InP, cadmium-phosphorus pair (Cd_In–P_In), most favourable atomic arrangement for each defect charge by HSE06 hybrid DFT => (+1/0) charge transition level above the VBM at -1.5% hydrostatic volume change 1.249 eV, (+1/0) charge transition level above the VBM at +1.5% hydrostatic volume change 1.198 eV, thermodynamic transition level +1/0 above the valence band edge for -2% biaxial strain on (001), in the most stable defect orientation 1.163 eV, thermodynamic transition level +1/0 above the valence band edge for +2% biaxial strain on (001), in the most stable defect orientation 1.060 eV, defect level E(+1/0) − Ev in the most stable orientation, uniaxially stressed along [110] to -1% strain 1.151 eV, defect level E(+1/0) − Ev in the most stable orientation, uniaxially stressed along [110] to +1% strain 1.157 eV
Dy-substituted AlN in the zinc blende structure, with a Dy cation site fraction of 25%, zero pressure, one Al₃₆Dy₁₂N₄₈ SQS by HSE06 on r2SCAN+rVV10 geometries (remark: not checked against measurements) => total energy difference with respect to the wurtzite phase 116.4 meV per formula unit
α-Al₂O₃ (No. 167), carbon-silicon pair (C_Al–Si_Al), charge -1, spin 1/2, about C1 symmetry, nucleus: C with 2 O at 1.41 to 1.43 Å and 1 Si at 1.79 Å, part of the defect and with the most spin by PBEsol on HSE06 geometries => ¹³C Fermi contact term a 392 MHz, b(¹³C) (where A∥ = a + 2b) 70.7 MHz, site spin magnetisation (Voronoi-cell integration) 0.657 electrons
the second intermediate in the aqueous cleavage of the Si-N bond of Si(NHSiH3)(NH2)2-NH2 (a cluster model of silicon nitride) by two HF, 3 further explicit waters, etchant at 1 mol/L, its parts already together, associative path; at this point: adduct by ωB97M-V/SMD//B3LYP-D4 => Si–N(leaving group) Wiberg bond index 0.73, partial charge on the central Si from IAO population analysis 1.77 e, partial charge on the leaving nitrogen from intrinsic atomic orbital analysis -1.00 e, Wiberg bond index of the newly formed Si–F bond 0.47